Simulation summary

We ran r2SCAN+U on Cl6 Rb1 Tl1 U1 (P$\bar{3}$1c) and found that its local magnetic moment on U is 1.89 μ_B.